Simulation summary

formula & system & method & remark & result \\
\hline
low-density amorphous InGaZnO4 (4.75 g/cm³) & O atom (bonded to 2 Ga and 2 Zn; 3.71 Å from the defect) at interstitial H (charge -1; as a hydroxyl; nearest metals Ga at 2.4 Å, In at 2.5 Å, In at 2.6 Å, In at 2.8 Å and Ga at 3.0 Å) & r2SCAN & not checked against measurements; a learned potential made the glass; it may ionize in a larger cell; metals trap two of the electrons, and in HSE06 such forms are almost never as stable as charge +1; without the cell's charged background, about 0.2 eV higher per unit of positive charge; with the core hole its sign may differ & O 1s binding energy shift without final-state effects, relative to the O average in the defect-free film -0.04 eV; initial-state chemical shift of the O 1s XPS binding energy from the same atom's defect-free value -0.10 eV \\
amorphous gallium-zinc oxide (5:1 Ga:Zn) & O atom (bonded to 2 Ga and 1 Zn; 3.01 Å from the defect) at an O vacancy (charge 0; the missing O was bonded to 3 Ga; nearest metals Ga at 1.4 Å, Ga at 1.5 Å, Ga at 2.1 Å, Ga at 3.2 Å and Ga at 3.3 Å) & r2SCAN & not checked against measurements; a learned potential made the glass; with the core hole its sign may differ & O 1s binding energy shift without final-state effects, relative to the O average in the defect-free film -0.30 eV; initial-state chemical shift of the O 1s XPS binding energy from the same atom's defect-free value -0.13 eV \\
amorphous phase of In-Ga-Zn-O with 1:1:2 cation stoichiometry & O atom (neighbours Ga at 1.80 Å (which has 4 O), Zn at 1.96 Å (4 O), Zn at 1.96 Å (4 O)), no defects, quench #2 & r2SCAN & not checked against measurements; a learned potential made the glass & O 1s binding energy shift without final-state effects, relative to the O average in the defect-free film -0.12 eV \\
amorphous indium-gallium oxide (3:1 In:Ga) & O atom (bonded to 2 In and 1 Ga; 4.00 Å from the defect) at an O vacancy (charge 0; the missing O was bonded to 3 In and 1 Ga; nearest metals Ga at 1.5 Å, In at 1.8 Å, In at 2.4 Å, In at 3.3 Å and Ga at 3.3 Å) & r2SCAN & not checked against measurements; a learned potential made the glass; with the core hole its sign may differ & O 1s binding energy shift without final-state effects, relative to the O average in the defect-free film -0.36 eV; initial-state chemical shift of the O 1s XPS binding energy from the same atom's defect-free value -0.05 eV \\
amorphous phase of In-Ga-Zn-O with 1:3:2 cation stoichiometry & O atom (bonded to 2 Ga and 1 Zn; 3.87 Å from the defect) at an O vacancy holding two H (charge +2; as one H on metal and a hydroxyl; the missing O was bonded to 2 Ga and 1 Zn; nearest metals Ga at 1.9 Å, Ga at 2.0 Å, Zn at 2.9 Å, Ga at 3.3 Å and Ga at 3.3 Å) & r2SCAN & not checked against measurements; a learned potential made the glass; without the cell's charged background, about 0.2 eV higher per unit of positive charge; with the core hole its sign may differ & O 1s binding energy shift without final-state effects, relative to the O average in the defect-free film -0.17 eV; initial-state chemical shift of the O 1s XPS binding energy from the same atom's defect-free value 0.11 eV \\
amorphous In-Ga-Zn oxide (In:Ga:Zn = 3:1:2) & O atom (bonded to 2 In and 2 Zn; 2.78 Å from the defect) at an O vacancy (charge +2; the missing O was bonded to 1 In, 1 Ga and 2 Zn; nearest metals Zn at 2.0 Å, Zn at 2.3 Å, In at 2.6 Å, Ga at 2.6 Å and In at 3.3 Å) & r2SCAN & not checked against measurements; a learned potential made the glass; without the cell's charged background, about 0.2 eV higher per unit of positive charge; with the core hole its sign may differ & O 1s binding energy shift without final-state effects, relative to the O average in the defect-free film 0.30 eV; initial-state chemical shift of the O 1s XPS binding energy from the same atom's defect-free value -0.18 eV \\
amorphous phase of In-Ga-Zn-O with 1:4:1 cation stoichiometry & O atom (bonded to 3 Ga; 2.99 Å from the defect) at an O vacancy holding two H (charge +2; as one H on metal and a hydroxyl; the missing O was bonded to 3 Ga; nearest metals Ga at 1.8 Å, Ga at 2.4 Å, Ga at 2.8 Å, Ga at 2.9 Å and Ga at 3.1 Å) & r2SCAN & not checked against measurements; a learned potential made the glass; without the cell's charged background, about 0.2 eV higher per unit of positive charge; with the core hole its sign may differ & O 1s binding energy shift without final-state effects, relative to the O average in the defect-free film 0.04 eV; initial-state chemical shift of the O 1s XPS binding energy from the same atom's defect-free value -0.11 eV \\
amorphous indium-zinc oxide (1:3 In:Zn) & O atom (bonded to 2 In and 2 Zn; 3.88 Å from the defect) at an O vacancy (charge 0; the missing O was bonded to 1 In and 3 Zn; nearest metals Zn at 1.7 Å, Zn at 1.9 Å, In at 2.2 Å, Zn at 2.4 Å and Zn at 3.1 Å) & r2SCAN & not checked against measurements; a learned potential made the glass; it may ionize in a larger cell; with the core hole its sign may differ & O 1s binding energy shift without final-state effects, relative to the O average in the defect-free film 0.16 eV; initial-state chemical shift of the O 1s XPS binding energy from the same atom's defect-free value 0.03 eV \\
amorphous phase of In-Ga-Zn-O with 2:3:1 cation stoichiometry & O atom (bonded to 1 In and 2 Ga; 2.71 Å from the defect) at an O vacancy holding one H (charge -1; as H on metal; the missing O was bonded to 1 In and 2 Ga; nearest metals Ga at 1.8 Å, Ga at 1.8 Å, In at 2.1 Å, Ga at 3.6 Å and Ga at 3.6 Å) & r2SCAN & not checked against measurements; a learned potential made the glass; it may ionize in a larger cell; metals trap two of the electrons, and in HSE06 such forms are almost never as stable as charge +1; without the cell's charged background, about 0.2 eV higher per unit of positive charge; with the core hole its sign may differ & O 1s binding energy shift without final-state effects, relative to the O average in the defect-free film -0.46 eV; initial-state chemical shift of the O 1s XPS binding energy from the same atom's defect-free value -0.21 eV \\
amorphous gallium-zinc oxide (1:5 Ga:Zn) & O atom (bonded to 1 Ga and 3 Zn; 2.97 Å from the defect) at an O vacancy (charge 0; the missing O was bonded to 4 Zn; nearest metals Zn at 1.5 Å, Zn at 1.7 Å, Zn at 2.0 Å, Zn at 2.1 Å and Zn at 2.8 Å) & r2SCAN & not checked against measurements; a learned potential made the glass; with the core hole its sign may differ & O 1s binding energy shift without final-state effects, relative to the O average in the defect-free film 0.54 eV; initial-state chemical shift of the O 1s XPS binding energy from the same atom's defect-free value 0.05 eV \\
amorphous indium-zinc oxide (1:2 In:Zn) & O atom (bonded to 3 In and 1 Zn; 3.27 Å from the defect) at an O vacancy (charge +2; the missing O was bonded to 4 In; nearest metals In at 2.1 Å, In at 2.2 Å, In at 2.4 Å, In at 2.8 Å and Zn at 3.0 Å) & r2SCAN & not checked against measurements; a learned potential made the glass; includes a lasting rearrangement of the glass; without the cell's charged background, about 0.2 eV higher per unit of positive charge; with the core hole its sign may differ & O 1s binding energy shift without final-state effects, relative to the O average in the defect-free film 0.70 eV; initial-state chemical shift of the O 1s XPS binding energy from the same atom's defect-free value 0.51 eV \\
amorphous Ga-Zn oxide (Ga:Zn = 1:2) & O atom (of a hydroxyl; neighbours Zn at 2.00 Å (which has 4 O), Zn at 2.06 Å (4 O), Zn at 2.08 Å (4 O); H at 0.970 Å; 0.97 Å from the defect) at interstitial H (charge -1; as a hydroxyl; nearest metals Zn at 2.4 Å, Ga at 2.5 Å, Zn at 2.5 Å, Zn at 2.5 Å and Ga at 3.0 Å) & r2SCAN & not checked against measurements; a learned potential made the glass; metals trap two of the electrons, and in HSE06 such forms are almost never as stable as charge +1; without the cell's charged background, about 0.2 eV higher per unit of positive charge; with the core hole its sign may differ & O 1s binding energy shift without final-state effects, relative to the O average in the defect-free film 0.92 eV; initial-state chemical shift of the O 1s XPS binding energy from the same atom's defect-free value 0.76 eV \\